First-principles data

shorted PbZr₀.₅Ti₀.₅O₃ FeCAP (P4mm phase, (001) orientation) with MoO₂-terminated SrMoO₃(001) on both sides, 17 cation planes thick, ending in PbO, ordered alloy, cubic perovskite SrMoO3 strained to fit the film, abrupt single-domain model, at the interface that the polarization points toward by r2SCAN+rVV10 (remark: not checked against measurements) → areal density of contacts between lead in the film and strontium in the electrode 6.3 per nm², d_min(Pb_film–Sr_electrode) 3.86 Å, average Pb–Sr contact length (Pb in the film, Sr in the electrode) 3.86 Å